a-In-Ga-Zn-O (In:Ga:Zn = 1:1:2) containing an H_i defect, model 3 (162 atoms/cell) by r2SCAN (remark: a learned potential made the glass; the activation energy is too high, to judge by measurements) → percolation barrier for migration, referenced to the deepest site, charge +1 1.12 eV
isolated neutral Na–Ni atom pair, lowest state found, E(AB) − E(A) − E(B) by scalar-relativistic LDA (remark: not checked against measurements) → interatomic potential energy U(r) at r = 1.6 Å 1.470 eV, interatomic potential energy U(r) at r = 1.8 Å -0.243 eV, interatomic potential energy U(r) at r = 2 Å -1.315 eV, interatomic potential energy U(r) at r = 2.2 Å -1.807 eV
an isolated pair of neutral Be and Br atoms, lowest electronic state found, classical scattering by the repulsive part of the potential, by centre-of-mass energy by scalar-relativistic CCSD(T) (remark: not checked against measurements) → elastic momentum-transfer cross section Q_m at 100 eV 2.19 Å², elastic momentum-transfer cross section Q_m at 300 eV 1.11 Å², elastic momentum-transfer cross section Q_m at 1000 eV 0.476 Å², elastic momentum-transfer cross section Q_m at 3000 eV 0.181 Å²
amorphous HfO2 with 6.7 OH per nm², HfI4 adsorbed on a full inhibitor layer of aniline (bound by aniline + OH* → C6H6N* + H2O; 4.2 per nm²), 1.19 nm² cell by optB88-vdW//r²SCAN+rVV10 (remark: not checked against measurements; one patch of a glass that a learned potential made) → non-dissociative adsorption energy (negative if bound) -0.73 eV
β-Si3N4 (space group P63/m), Rh on Si's site, net spin 0 μB at charge -3 and 1 μB at charge -4 by HISS (remark: one charge is never the lowest (negative U); the spin is unsure; an unsure charge correction; this method missed its lab check) → E(3-/4-) - E_VBM 5.31 eV, E_CBM - E(3-/4-) 1.32 eV
bare NiSi(010), in the setting Pnma, whose b is the shortest axis, C atom (in C2H6Al; bonded to 2 H and Al, and to Si of the surface) of reacted AlMe3 (split into C2H6Al (on Ni and Si) and CH3 (on Si)), coverage 0.89 per nm² by r²SCAN+rVV10 (remark: the thin slab distorts; the surface is metastable, as it has a lower form; other products may be lower) → bond distance R(C–H) 1.09 Å, bond distance R(C–Al) 2.00 Å, interatomic distance of the C-Si bond (adsorbate to substrate) 1.87 Å, height relative to the topmost heavy atom of the surface before adsorption 1.9 Å
am-SiO2 with a surface OH concentration of 4.1 per nm², Ta atom (in Cl2Ta; bonded to 2 Cl, and to 3 O of the surface) of the adsorbed product of the step O-H* + (O)2TaCl3* → (O)3TaCl2* + HCl (earlier: TaCl5 binds at O-H and loses Cl as HCl, then the grafted group loses Cl as HCl to another O-H), adsorbed at an areal density of 0.69/nm² by HSE06 ΔSCF on r²SCAN+rVV10 geometries (remark: not checked against measurements; one small patch, and a learned potential made the glass; the surface is metastable, as it has a lower form; the product may have lower forms; less sure for a transition metal in a compound) → tantalum 4f7/2 core-electron binding energy shift (ΔCEBE) from Ta bonded to 5 Cl in gaseous TaCl5 -0.50 eV
NiCl2(10-14), reaction Ni(NMe2)2* → Ni vacancy + Ni(NMe2)2(g) at a top Ni atom (originally bonded to 5 Cl), 1.44 nm² cell by HSE06-D3(BJ)//r²SCAN+rVV10 (remark: not checked against measurements; its electronic state is in doubt) → etch product desorption energy 3.60 eV
wurtzite ZnO, selenium dopant on an oxygen site (Se(O)), charge +1, spin 1/2, about C1 symmetry, nucleus: O with 4 Zn at 1.92 to 2.00 Å, 3.28 Å from the atom with the most spin by HSE06 (remark: rough, as it's sensitive to the k-mesh) → isotropic hyperfine interaction with the oxygen-17 nucleus -5.79 MHz, ¹⁷O axial hyperfine parameter b with A∥ = a + 2b -6.70 MHz
short-circuited W(110)/Hf0.5Zr0.5O2(001)/W(110) capacitor with a polar Pca2_1 film, 8 cation monolayers, ordered alloy, bcc W epitaxially strained to the film, abrupt interfaces, single domain, cubic fluorite reference for P, modified top interface (outermost cations all Al, 1/2 O vacancies per outermost cation), P directed from the film into the top electrode by TASK on r²SCAN+rVV10 geometries (remark: not checked against measurements) → ΔΦ_Bn (top interface, vs. stoichiometric interface) -0.53 eV
α-Al2O3, silicon dopant on an aluminum site paired with an oxygen self-interstitial (Si(Al)–O(i)), lowest formation energy configuration for each q by DD-r²SCAN (remark: not checked against measurements) → lowest diagonal component of the elastic dipole tensor in its principal axes, for charge state -1 and a Fermi level at the valence band edge (positive if it swells the crystal) 0.0 eV, middle eigenvalue of the elastic dipole tensor, charge state -1, E_F at the valence band maximum (positive for lattice expansion) 16.9 eV, highest principal component of the elastic dipole tensor, P_max (charge state -1, Fermi level at the valence band maximum, positive for expansion of the host) 21.6 eV
Te at the Σ5 (210)[001] symmetric tilt grain boundary in fcc Cu, one solute atom per 0.86 nm² by RPBE (remark: only its sign in r2SCAN was checked against measurements) → change in ideal work of separation per segregant atom, Rice-Wang thermodynamic model, segregant at its most favourable site on either fracture surface (negative if embrittling) -1.96 eV
GaCl3 adsorbate on a bare β-Ga2O3(010) slab, coverage 0.73 per nm², reacted: split into GaCl2 (on Ga and O) and Cl (on Ga), 1 Ga-Cl bond opened by HSE06-D3//r²SCAN+rVV10 (remark: not checked against measurements; counts from the monomer, though the vapour can be largely dimers; the surface is metastable, as it has a lower form; other products may be lower) → energy of reactive adsorption from the gas phase, negative for exothermic adsorption -4.00 eV
Ti(CH3)Cl3* + AlI2* -> Ti(CH3)Cl2* + AlClI2* on γ-TiAl(110) with Al termination by rev-vdW-DF2 → breaking Ti-Cl bond distance at the TS 3.47 Å, Cl-Al bond length in the transition state (forming bond) 2.27 Å, transition-state imaginary-mode wavenumber with immobile slab atoms, sign dropped 14 cm-1, Q_ads^TS (Bader, net) -2.24 e, zero-point energy correction to the forward activation energy -0.03 eV
one Ge atom replacing one Al atom 2.3 Å under the Al-terminated (001) face of theta-phase CuAl2 by rev-vdW-DF2 (remark: this method missed its lab check on pure metals) → reaction energy ΔE for host + Ge(s) → Ge-substituted host + Al(s) 0.50 eV
β-ZrF4 (-111) facet, reaction Zr* + 4 F* + Al(CH3)3(g) → Zr vacancy + ZrF3(CH3)(g) + AlF(CH3)2(g) at a top Zr atom (originally bonded to 6 F), 1.80 nm² surface cell by rev-vdW-DF2//r²SCAN+rVV10 (remark: r2SCAN+rVV10 missed its lab check on which materials etch) → energy of the overall reaction per atom removed 2.25 eV